Relaxed structures from a DFT study of these cases:
- C on O's site with added H near the interface of amorphous HfO2 on amorphous InGaZn4O7
- C on O's site near the interface of amorphous HfO2 on amorphous InGaZn4O7

They can include metastable forms and reference structures, such as a clean host or a free molecule. Learned potentials proposed many of the starting structures, and made any amorphous part.

A periodic cell (CGa11HHf40In11O156Zn44, charge +6, net moment 1 μB), relaxed in r2SCAN:
264
Lattice="11 0 0 0 11 0 0 0 26.5684" pbc="T T T"
O 4.405 8.667 0.14
O 2.977 6.522 0.633
O 10.986 7.205 0.558
O 9.71 9.557 0.848
In 1.381 2.628 0.882
O 6.766 8.989 0.95
Zn 7.346 7.134 1.128
O 1.916 10.069 1.103
Zn 0.057 10.894 1.145
O 6.176 5.587 1.307
Zn 5.89 1.867 1.449
Zn 2.891 8.408 1.439
O 5.234 0.025 1.545
O 1.285 4.577 1.505
In 7.967 10.548 1.618
Zn 4.387 5.981 1.96
Zn 3.352 0.152 2.08
O 10.793 1.637 2.071
Zn 10.127 7.921 2.194
O 7.74 1.496 2.277
O 2.571 1.887 2.462
O 5.29 3.346 2.522
Zn 5.54 9.157 2.543
O 8.81 4.162 2.707
Zn 6.853 4.41 2.732
Ga 9.22 2.398 2.832
O 8.379 7.288 2.813
O 4.233 7.819 2.837
Zn 1.422 5.21 3.284
O 3.414 5.452 3.634
O 7.025 9.984 3.597
Zn 0.935 1.868 3.737
O 0.033 6.497 3.678
In 3.665 3.24 3.763
O 10.251 9.171 3.888
O 3.926 10.552 3.915
In 8.982 5.729 4.155
Zn 5.71 0.23 4.375
O 9.874 1.867 4.544
O 1.657 3.541 4.465
Ga 3.644 7.105 4.538
O 2.152 8.322 4.537
Zn 8.167 8.723 4.526
O 6.992 4.871 4.644
Zn 10.107 10.932 4.696
Ga 0.362 7.938 4.784
O 1.222 0.293 5.047
O 4.974 2.063 5
Ga 2.688 10.023 5.111
Zn 6.319 3.336 5.533
O 8.16 7.172 5.706
O 5 7.371 5.734
O 9.937 4.93 5.896
Zn 0.93 4.649 5.967
O 8.808 10.329 6.029
Zn 9.472 3.038 6.139
Zn 6.441 6.108 6.155
O 2.226 6.012 6.417
O 5.921 10.836 6.386
Ga 1.115 1.322 6.613
O 10.982 7.899 6.576
Zn 4.593 1.316 6.745
O 7.68 2.392 6.746
Zn 5.294 8.969 6.781
O 3.26 9.504 6.814
Ga 7.628 0.473 6.869
O 5.289 4.488 6.933
O 0.362 2.939 6.955
Zn 10.067 9.511 7.321
O 2.783 1.124 7.375
In 9.375 6.514 7.356
Zn 3.617 5.237 7.511
Zn 1.832 7.516 7.624
O 0.085 0.179 7.663
O 7.525 5.514 8.053
Ga 2.58 10.404 8.35
O 6.27 8.302 8.429
O 5.125 2 8.531
In 6.501 3.626 8.496
O 7.721 0.2 8.669
Zn 0.584 3.822 8.74
O 10.681 5.551 8.727
O 9.353 8.347 8.774
O 3.487 6.807 8.926
O 1.484 8.981 8.875
O 2.544 4.065 9.011
Zn 3.251 2.276 9.241
Zn 5.725 0.43 9.43
Ga 0.125 0.857 9.376
Zn 4.543 8.32 9.492
O 4.111 10.211 9.531
In 6.605 6.444 9.695
O 1.936 0.722 9.758
O 10.547 2.513 9.788
In 7.681 9.296 9.803
O 5.327 4.792 10.228
Zn 8.262 1.278 10.322
In 10.901 8.869 10.264
O 7.315 3.013 10.434
O 10.057 10.791 10.393
In 3.29 5.448 10.507
Ga 10.264 5.862 10.455
O 8.393 6.1 10.862
O 6.816 10.941 10.941
O 5.928 8.028 10.987
O 3.951 1.896 11.221
O 0.452 7.081 11.152
In 3.119 10.872 11.335
Zn 8.389 4.225 11.508
Zn 5.54 3.158 11.554
O 8.821 8.838 11.596
Zn 10.742 2.547 11.742
O 10.382 4.468 11.681
O 1.476 9.738 11.977
O 2.251 4.613 12.19
O 3.7 6.914 12.211
Zn 1.99 7.895 12.203
O 9.056 1.513 12.264
Zn 2.64 2.728 12.346
Zn 9.493 10.573 12.296
Zn 8.367 7.212 12.532
Ga 5.109 8.047 12.706
Zn 6.106 10.979 12.684
O 4.452 9.932 12.775
O 1.013 1.692 12.918
H 7.798 9.412 12.979
Zn 0.484 5.398 13.078
O 6.162 1.841 13.22
O 5.017 4.138 13.347
Ga 7.978 2.267 13.531
O 8.071 4.152 13.47
Zn 3.47 5.357 13.581
O 6.598 7.157 13.578
O 7.422 9.913 13.737
Zn 0.947 10.716 13.741
O 9.645 6.45 13.812
O 1.431 7.068 13.843
Zn 6.455 5.203 13.921
O 10.151 9.797 13.979
O 3.095 2.522 14.312
Zn 10.734 7.96 14.377
O 10.958 4.109 14.594
O 4.551 8.194 14.803
Zn 4.009 10.147 14.792
Hf 1.196 2.549 14.942
Hf 5.007 2.464 14.863
O 2.1 9.687 15.004
Hf 9.253 5.077 15.261
C 8.069 2.013 15.463
O 3.094 5.688 15.467
Hf 8.706 9.94 15.5
O 0.713 0.799 15.582
Hf 2.511 7.643 15.554
Hf 6.464 7.711 15.683
O 4.633 0.64 15.811
O 7.167 5.613 15.764
O 8.875 0.978 15.943
O 8.53 7.946 15.879
O 6.806 1.854 16.023
O 8.675 3.186 16.053
O 0.608 7.672 16.215
O 5.019 3.878 16.258
O 6.701 9.717 16.326
O 1.847 3.244 16.742
O 10.18 9.729 16.756
Hf 1.224 10.314 16.987
O 9.649 5.708 17.116
Hf 3.304 4.591 17.172
O 5.412 6.942 17.226
O 2.84 8.818 17.271
Hf 5.925 0.259 17.422
Hf 10.158 7.709 17.573
Hf 6.549 4.898 17.672
Hf 8.998 2.035 17.825
O 2.246 0.691 17.935
O 10.622 0.811 18.197
O 2.812 6.258 18.21
O 7.771 0.454 18.425
O 10.387 3.389 18.446
Hf 1.148 2.218 18.528
O 7.546 3.319 18.539
Hf 4.129 7.87 18.521
O 4.859 4.531 18.642
O 4.952 9.929 18.624
O 8.705 8.625 18.764
O 0.356 9.228 18.782
O 7.677 6.047 18.889
O 5.254 1.645 19.103
O 2.402 3.839 19.15
O 0.114 6.57 19.13
Hf 9.497 5.081 19.335
Hf 9.543 10.426 19.459
O 5.637 7.54 19.896
Hf 1.793 5.654 20.079
Hf 4.231 3.313 20.176
Hf 4.495 0.03 20.316
O 9.149 1.388 20.299
Hf 7.707 7.748 20.298
O 2.531 10.472 20.344
O 2.9 7.615 20.365
O 0.935 2.006 20.523
Hf 7.268 2.171 20.514
Hf 1.266 8.949 20.572
O 8.689 3.827 20.775
O 0.053 4.664 20.782
O 9.043 6.478 21.003
O 10.952 10.487 21.013
O 5.934 3.606 21.122
O 8.575 9.56 21.1
O 6.335 0.475 21.206
O 3.572 1.653 21.239
O 3.524 5.004 21.188
Hf 10.293 2.768 21.487
Hf 4.798 7.512 21.75
O 4.708 9.589 21.787
Hf 1.779 0.708 21.93
O 10.961 8.037 22.052
O 6.779 8.189 22.184
O 1.44 6.05 22.288
Hf 10.243 5.917 22.54
O 7.649 2.422 22.635
O 5.887 6.014 22.607
O 1.829 9.623 22.59
Hf 9.921 9.896 22.783
Hf 6.465 10.201 22.789
O 10.916 1.21 22.856
O 1.86 3.2 22.983
Hf 6.611 4.173 23.022
O 10.383 3.924 23.195
Hf 2.959 4.753 23.159
O 3.565 7.3 23.332
O 8.341 5.516 23.54
Hf 1.524 7.825 23.505
O 8.29 10.91 23.458
O 4.677 3.62 23.663
O 8.898 8.341 23.792
O 2.322 0.867 23.943
Hf 7.179 7.185 24.108
O 5.716 0.605 24.166
Hf 0.58 2.446 24.496
O 10.966 6.74 24.5
O 5.984 8.908 24.507
Hf 7.769 1.513 24.643
O 0.025 9.627 24.588
Hf 4.051 1.993 24.854
Zn 9.22 4.14 24.918
O 2.478 5.721 24.872
O 9.572 2.093 25.026
O 7.264 3.588 24.976
O 5.666 6.144 25.219
O 2.249 8.476 25.273
Hf 3.968 7.193 25.458
Hf 1.944 10.477 25.462
O 2.434 2.922 25.631
Hf 9.898 8.192 25.654
O 0.04 4.094 25.765
O 3.78 0.198 25.899
O 8.21 7.144 25.935
O 0.742 0.977 26.14
Hf 5.594 10.211 26.1
O 7.343 0.349 26.259
O 5.227 2.644 26.336
Zn 5.983 4.463 26.253
Hf 1.108 5.706 26.418

A periodic cell (CGa11HHf40In11O156Zn44, charge +5), relaxed in r2SCAN:
264
Lattice="11 0 0 0 11 0 0 0 26.5684" pbc="T T T"
O 4.409 8.65 0.123
O 2.976 6.51 0.628
O 10.991 7.201 0.556
O 9.719 9.555 0.844
In 1.379 2.626 0.88
O 6.775 9.006 0.933
Zn 7.345 7.145 1.127
O 1.918 10.063 1.104
Zn 0.062 10.891 1.152
O 6.173 5.598 1.297
Zn 2.895 8.404 1.415
O 5.219 0.034 1.539
Zn 5.864 1.88 1.464
O 1.282 4.575 1.51
In 7.972 10.557 1.601
Zn 4.392 5.97 1.955
Zn 3.347 0.158 2.079
O 10.793 1.631 2.074
Zn 10.137 7.918 2.194
O 7.743 1.5 2.263
O 2.553 1.885 2.471
O 5.268 3.359 2.527
Zn 5.552 9.177 2.528
O 8.822 4.166 2.709
Zn 6.848 4.414 2.723
Ga 9.219 2.407 2.819
O 8.388 7.303 2.815
O 4.237 7.838 2.812
Zn 1.42 5.223 3.286
O 3.402 5.48 3.64
O 7.029 10.003 3.6
O 0.034 6.509 3.691
Zn 0.928 1.873 3.75
In 3.659 3.25 3.754
O 10.27 9.185 3.889
O 3.924 10.573 3.917
In 8.965 5.734 4.157
Zn 5.713 0.252 4.372
O 9.869 1.877 4.539
O 1.654 3.548 4.466
Ga 3.668 7.144 4.5
Zn 8.166 8.709 4.483
O 6.994 4.914 4.649
O 2.158 8.333 4.577
Zn 10.099 10.944 4.679
Ga 0.362 7.947 4.798
O 4.968 2.077 5.009
O 1.214 0.307 5.087
Ga 2.689 10.048 5.113
Zn 6.291 3.388 5.504
O 8.197 7.215 5.725
O 4.995 7.408 5.724
O 9.937 4.937 5.901
Zn 0.919 4.624 5.969
O 8.833 10.379 6.049
Zn 9.455 3.052 6.12
Zn 6.448 6.156 6.135
O 5.947 10.872 6.394
O 2.2 5.969 6.457
O 10.992 7.912 6.598
Ga 1.091 1.31 6.665
Zn 4.588 1.335 6.746
O 7.669 2.435 6.74
Zn 5.312 9.008 6.756
O 3.315 9.591 6.804
Ga 7.645 0.527 6.861
O 5.295 4.502 6.946
O 0.327 2.925 6.975
Zn 10.053 9.514 7.312
O 2.776 1.176 7.414
In 9.383 6.513 7.351
Zn 3.622 5.218 7.512
Zn 1.828 7.465 7.625
O 0.125 0.134 7.749
O 7.547 5.54 8.089
Ga 2.614 10.434 8.349
O 6.282 8.321 8.407
O 5.131 2.021 8.527
In 6.516 3.646 8.476
O 7.8 0.26 8.663
O 10.699 5.582 8.748
Zn 0.563 3.822 8.754
O 9.408 8.384 8.848
O 3.508 6.783 8.927
O 1.605 8.944 8.861
O 2.522 4.06 9.039
Zn 3.246 2.281 9.244
Zn 5.727 0.486 9.449
Ga 0.116 0.826 9.462
Zn 4.534 8.322 9.461
O 4.147 10.227 9.519
In 6.606 6.45 9.72
In 7.683 9.346 9.692
O 1.939 0.688 9.798
O 10.54 2.493 9.803
O 5.332 4.793 10.248
In 0.068 8.929 10.227
Zn 8.258 1.319 10.335
O 7.316 3.043 10.412
In 3.309 5.435 10.515
Ga 10.249 5.907 10.465
O 10.078 10.726 10.529
O 8.387 6.096 10.896
O 6.819 10.937 10.914
O 5.869 8.011 10.967
O 3.971 1.901 11.208
O 0.354 7.165 11.225
In 3.202 10.868 11.343
Zn 8.414 4.196 11.525
Zn 5.557 3.178 11.563
O 10.404 4.494 11.668
O 8.511 8.814 11.683
Zn 10.781 2.581 11.756
O 1.575 9.713 11.957
O 9.069 1.636 12.214
O 2.247 4.601 12.191
O 3.696 6.894 12.223
Zn 1.991 7.867 12.244
Zn 2.658 2.719 12.34
H 7.837 9.236 12.256
Zn 9.393 10.648 12.433
Zn 8.365 7.092 12.612
Ga 5.103 8.032 12.7
Zn 6.192 10.977 12.722
O 4.532 9.933 12.8
O 1.035 1.677 12.909
Zn 0.489 5.366 13.105
O 6.153 1.891 13.188
O 5.008 4.164 13.361
Ga 7.978 2.243 13.545
O 8.068 4.158 13.489
Zn 3.454 5.354 13.594
O 6.601 7.19 13.599
O 7.749 10.43 13.684
Zn 0.985 10.679 13.715
O 9.683 6.413 13.837
O 1.459 7.011 13.866
O 10.253 9.726 13.948
Zn 6.45 5.198 13.952
O 3.111 2.51 14.301
Zn 10.769 7.928 14.401
O 10.948 4.064 14.601
O 4.551 8.165 14.817
Zn 4.034 10.125 14.809
Hf 1.213 2.523 14.937
Hf 5.019 2.454 14.859
O 2.126 9.652 15.001
Hf 9.254 5.047 15.283
Hf 8.691 9.963 15.421
C 8.08 2.006 15.475
O 3.106 5.662 15.484
O 0.737 0.772 15.559
Hf 2.532 7.617 15.585
Hf 6.46 7.689 15.715
O 4.627 0.639 15.812
O 7.17 5.605 15.779
O 8.523 7.955 15.832
O 8.906 0.992 15.958
O 6.81 1.816 16.014
O 8.643 3.191 16.084
O 0.629 7.634 16.229
O 5.032 3.858 16.266
O 6.68 9.702 16.259
O 1.856 3.224 16.735
O 10.2 9.718 16.71
Hf 1.22 10.298 16.973
O 9.647 5.715 17.121
Hf 3.312 4.569 17.183
O 5.404 6.92 17.247
O 2.839 8.808 17.288
Hf 5.932 0.244 17.412
Hf 10.148 7.73 17.551
Hf 6.551 4.862 17.685
Hf 8.997 2.016 17.846
O 2.242 0.678 17.928
O 10.627 0.798 18.189
O 2.813 6.245 18.205
O 7.776 0.405 18.397
O 10.387 3.386 18.434
Hf 1.148 2.202 18.521
Hf 4.127 7.858 18.537
O 7.515 3.273 18.552
O 4.966 9.908 18.616
O 4.859 4.516 18.652
O 8.681 8.613 18.743
O 0.333 9.219 18.774
O 7.673 6.019 18.892
O 5.234 1.625 19.084
O 2.402 3.827 19.143
O 0.122 6.576 19.126
Hf 9.52 5.093 19.326
Hf 9.535 10.409 19.446
O 5.637 7.528 19.903
Hf 1.795 5.647 20.078
Hf 4.223 3.297 20.183
Hf 4.492 0.018 20.302
O 9.145 1.388 20.265
Hf 7.706 7.74 20.298
O 2.53 10.454 20.329
O 2.899 7.603 20.365
O 0.935 1.995 20.513
Hf 7.268 2.178 20.534
Hf 1.255 8.937 20.565
O 8.703 3.827 20.756
O 0.064 4.656 20.772
O 9.056 6.479 20.986
O 10.954 10.482 21.003
O 5.924 3.604 21.125
O 8.591 9.542 21.082
O 6.333 0.471 21.193
O 3.57 1.634 21.238
O 3.511 4.982 21.189
Hf 10.299 2.768 21.48
Hf 4.802 7.515 21.759
O 4.704 9.589 21.783
Hf 1.773 0.693 21.926
O 10.957 8.035 22.051
O 6.783 8.196 22.179
O 1.437 6.046 22.285
Hf 10.233 5.914 22.543
O 7.653 2.435 22.623
O 5.888 6.016 22.594
O 1.835 9.61 22.574
O 10.903 1.197 22.839
Hf 9.918 9.903 22.781
Hf 6.45 10.211 22.798
O 1.836 3.184 22.962
Hf 6.603 4.182 23.035
O 10.371 3.921 23.188
Hf 2.937 4.731 23.157
O 3.563 7.296 23.331
O 8.282 10.922 23.43
O 8.341 5.537 23.514
Hf 1.521 7.82 23.502
O 4.665 3.619 23.653
O 8.895 8.361 23.798
O 2.294 0.858 23.94
Hf 7.185 7.189 24.11
O 5.712 0.614 24.152
Hf 0.571 2.424 24.494
O 10.959 6.738 24.494
O 5.986 8.912 24.499
Hf 7.772 1.524 24.641
O 0.03 9.625 24.576
Hf 4.063 1.993 24.871
Zn 9.224 4.144 24.925
O 2.468 5.713 24.866
O 9.58 2.064 25.017
O 7.279 3.598 24.962
O 5.668 6.134 25.199
O 2.244 8.465 25.272
Hf 3.968 7.176 25.451
Hf 1.943 10.47 25.461
O 2.422 2.919 25.619
Hf 9.897 8.192 25.654
O 0.036 4.085 25.765
O 3.779 0.181 25.882
O 8.224 7.131 25.927
O 0.746 0.97 26.148
Hf 5.599 10.201 26.111
O 7.349 0.347 26.24
O 5.219 2.635 26.321
Zn 5.987 4.45 26.263
Hf 1.106 5.697 26.418

A periodic cell (CGa11HHf40In11O156Zn44, charge +7), relaxed in r2SCAN:
264
Lattice="11 0 0 0 11 0 0 0 26.5684" pbc="T T T"
O 4.407 8.683 0.144
O 2.977 6.535 0.637
O 10.985 7.211 0.564
In 1.374 2.632 0.882
O 9.703 9.559 0.855
O 6.754 8.978 0.954
Zn 7.344 7.13 1.133
O 1.917 10.079 1.095
Zn 0.052 10.898 1.138
O 6.18 5.576 1.314
Zn 5.9 1.869 1.44
Zn 2.888 8.415 1.44
O 5.245 0.028 1.534
O 1.288 4.582 1.502
In 7.962 10.545 1.623
Zn 4.384 5.985 1.958
Zn 3.357 0.161 2.065
O 10.792 1.639 2.069
Zn 10.125 7.925 2.2
O 7.738 1.495 2.279
O 2.573 1.889 2.459
O 5.294 3.339 2.519
Zn 5.525 9.168 2.548
O 8.804 4.159 2.716
Zn 6.851 4.403 2.747
Ga 9.22 2.394 2.837
O 8.372 7.287 2.812
O 4.233 7.817 2.835
Zn 1.421 5.211 3.283
O 3.417 5.45 3.633
O 7.024 9.98 3.593
Zn 0.936 1.867 3.736
O 0.029 6.496 3.677
In 3.663 3.242 3.762
O 10.248 9.164 3.893
O 3.937 10.54 3.895
In 8.984 5.729 4.16
Zn 5.713 0.235 4.375
O 9.877 1.861 4.546
O 1.655 3.544 4.46
Ga 3.651 7.103 4.54
O 2.157 8.319 4.535
Zn 8.165 8.739 4.552
O 6.995 4.869 4.654
Zn 10.116 10.927 4.702
Ga 0.369 7.934 4.784
O 1.229 0.292 5.041
O 4.971 2.065 4.996
Ga 2.697 10.024 5.102
Zn 6.327 3.324 5.536
O 8.15 7.172 5.708
O 5.01 7.367 5.731
O 9.933 4.932 5.898
Zn 0.926 4.647 5.966
O 8.802 10.309 6.022
Zn 9.475 3.035 6.144
Zn 6.443 6.098 6.171
O 2.221 6.012 6.42
O 5.925 10.835 6.375
Ga 1.114 1.322 6.609
O 10.979 7.889 6.575
Zn 4.59 1.307 6.742
O 7.683 2.386 6.742
Zn 5.294 8.966 6.784
O 3.275 9.515 6.803
Ga 7.63 0.468 6.867
O 0.366 2.942 6.95
O 5.287 4.495 6.927
Zn 10.075 9.509 7.329
O 2.78 1.124 7.37
In 9.374 6.511 7.364
Zn 3.607 5.225 7.52
O 0.058 0.196 7.648
Zn 1.818 7.499 7.639
O 7.513 5.517 8.038
Ga 2.586 10.402 8.342
O 6.267 8.296 8.427
O 5.122 2 8.522
In 6.494 3.625 8.503
O 7.715 0.198 8.665
Zn 0.586 3.818 8.74
O 10.686 5.55 8.726
O 9.352 8.342 8.77
O 1.463 8.989 8.848
O 3.463 6.815 8.923
O 2.549 4.067 9.003
Zn 3.246 2.273 9.24
Zn 5.722 0.432 9.432
Ga 0.119 0.856 9.369
Zn 4.542 8.316 9.492
O 4.109 10.208 9.526
O 1.931 0.714 9.747
In 6.608 6.445 9.699
O 10.552 2.514 9.788
In 7.68 9.296 9.802
O 5.322 4.795 10.212
Zn 8.261 1.276 10.323
In 10.899 8.87 10.27
O 7.312 3.013 10.433
O 10.05 10.791 10.386
In 3.284 5.451 10.51
Ga 10.271 5.859 10.456
O 8.396 6.096 10.854
O 6.815 10.939 10.939
O 5.925 8.028 10.985
O 0.463 7.078 11.139
O 3.946 1.895 11.214
In 3.114 10.87 11.332
Zn 8.392 4.222 11.509
Zn 5.537 3.156 11.556
O 8.825 8.834 11.591
Zn 10.744 2.544 11.742
O 10.384 4.466 11.681
O 1.47 9.733 11.966
O 2.251 4.61 12.189
O 3.7 6.911 12.209
Zn 1.99 7.893 12.204
O 9.054 1.513 12.262
Zn 2.64 2.725 12.348
Zn 9.489 10.572 12.295
Zn 8.367 7.209 12.529
Ga 5.107 8.046 12.706
Zn 6.103 10.976 12.682
O 4.448 9.932 12.771
O 1.014 1.686 12.919
H 7.793 9.406 12.98
Zn 0.485 5.394 13.081
O 6.16 1.839 13.219
O 5.018 4.138 13.342
Ga 7.975 2.267 13.528
O 8.07 4.15 13.469
Zn 3.47 5.354 13.582
O 6.599 7.156 13.575
O 7.416 9.907 13.737
Zn 0.945 10.717 13.737
O 9.644 6.45 13.811
O 1.427 7.067 13.843
Zn 6.455 5.202 13.919
O 10.151 9.798 13.977
O 3.094 2.525 14.313
Zn 10.733 7.96 14.376
O 10.959 4.109 14.596
O 4.553 8.196 14.8
Zn 4.009 10.15 14.788
Hf 1.194 2.548 14.944
Hf 5.005 2.466 14.862
O 2.1 9.691 14.998
Hf 9.255 5.079 15.261
C 8.065 2.013 15.463
O 3.092 5.69 15.467
Hf 2.512 7.646 15.546
Hf 8.708 9.94 15.497
O 0.708 0.8 15.588
Hf 6.465 7.712 15.679
O 4.632 0.641 15.812
O 7.167 5.615 15.762
O 8.869 0.977 15.942
O 8.531 7.947 15.884
O 6.805 1.859 16.024
O 8.676 3.186 16.046
O 0.61 7.686 16.218
O 5.018 3.883 16.256
O 6.705 9.72 16.332
O 1.846 3.241 16.747
O 10.175 9.735 16.762
Hf 1.223 10.308 16.982
O 9.652 5.71 17.117
Hf 3.302 4.591 17.17
O 5.415 6.942 17.226
O 2.845 8.816 17.266
Hf 5.922 0.257 17.419
Hf 10.157 7.712 17.573
Hf 6.545 4.907 17.669
Hf 8.997 2.041 17.817
O 2.238 0.684 17.943
O 10.61 0.815 18.209
O 2.812 6.256 18.216
O 7.764 0.476 18.441
Hf 1.146 2.216 18.528
O 7.551 3.33 18.537
O 10.384 3.39 18.453
Hf 4.129 7.87 18.517
O 4.858 4.529 18.64
O 4.952 9.931 18.629
O 8.711 8.633 18.779
O 0.357 9.232 18.783
O 7.679 6.054 18.889
O 5.255 1.65 19.112
O 0.111 6.573 19.137
O 2.399 3.837 19.156
Hf 9.495 5.08 19.335
Hf 9.539 10.435 19.466
O 5.637 7.535 19.898
Hf 1.795 5.655 20.075
Hf 4.228 3.313 20.172
Hf 4.496 0.03 20.32
O 9.146 1.384 20.322
Hf 7.704 7.744 20.295
O 2.9 7.618 20.367
O 2.532 10.467 20.352
O 0.931 2.007 20.529
Hf 7.265 2.168 20.493
Hf 1.263 8.945 20.566
O 8.679 3.828 20.782
O 0.047 4.666 20.79
O 9.036 6.475 21.013
O 10.947 10.483 21.017
O 5.934 3.602 21.121
O 8.548 9.578 21.123
O 6.335 0.479 21.208
O 3.568 1.653 21.243
O 3.532 5.015 21.184
Hf 10.285 2.762 21.487
Hf 4.796 7.512 21.748
O 4.721 9.584 21.788
Hf 1.778 0.705 21.923
O 10.957 8.035 22.056
O 6.781 8.171 22.184
O 1.443 6.054 22.29
Hf 10.257 5.916 22.531
O 7.65 2.415 22.643
O 5.882 6.011 22.626
O 1.818 9.627 22.598
Hf 9.93 9.892 22.787
Hf 6.505 10.185 22.76
O 10.923 1.215 22.867
O 1.882 3.222 23.008
Hf 6.616 4.168 23.005
O 10.395 3.92 23.2
Hf 2.983 4.778 23.158
O 3.563 7.292 23.333
Hf 1.524 7.828 23.506
O 8.309 10.911 23.481
O 8.35 5.502 23.555
O 4.691 3.623 23.666
O 8.895 8.336 23.798
O 2.333 0.874 23.938
Hf 7.175 7.181 24.113
O 5.732 0.594 24.162
Hf 0.595 2.459 24.491
O 10.971 6.743 24.508
O 5.987 8.902 24.5
Hf 7.755 1.505 24.64
O 0.026 9.624 24.598
Hf 4.046 1.992 24.83
Zn 9.219 4.13 24.904
O 2.488 5.722 24.883
O 9.563 2.124 25.034
O 7.267 3.591 24.984
O 5.667 6.151 25.242
O 2.26 8.485 25.271
Hf 3.967 7.199 25.46
Hf 1.944 10.484 25.455
O 2.449 2.913 25.645
Hf 9.898 8.192 25.657
O 0.047 4.097 25.764
O 3.785 0.205 25.893
O 8.204 7.146 25.946
O 0.731 0.982 26.128
Hf 5.597 10.219 26.072
Zn 5.986 4.464 26.25
O 7.348 0.341 26.262
O 5.259 2.638 26.318
Hf 1.109 5.714 26.418
